Calculated properties

Compound & System & Method & Remark & Result \\
\hline
H atom transfer from adsorbed CH3CHCH2 to the Si-terminated Mo5Si3(110) surface, leaving CH3CHCH* & - & harmonic transition-state theory on r2SCAN+rVV10//rev-vdW-DF2 & the same calculation in rev-vdW-DF2 missed its lab check on barriers & log10 k_fwd (s⁻¹) at 200 °C 5.9; log10 k_fwd (s⁻¹) at 300 °C 7.1; log10 k_fwd (s⁻¹) at 400 °C 7.9; lg(k_rev/s⁻¹) at 300 °C, site-normalised, unit coverages 7.2; log10 of the reaction probability per gas-surface collision at 300 °C 0.0 \\
amorphous SiO2 with a surface OH density of 4.1 nm⁻² & band of the antisymmetric C-H stretch of CH3 bonded to C (4 modes per cell) at the reacting site after the step O-H* + SiMe3(NEt2) → O-SiMe2(NEt2)* + CH4, 1.5 nm² cell & GGA-PBEsol & one small patch, and a learned potential made the glass; the product may have lower forms & mean internuclear distance r of the bonds taking part in the stretch 1.102 Å \\